Computed values

Q: What does PBEsol give for YPtSi2 in Cmcm?
A: The volume is 18 Å³/atom.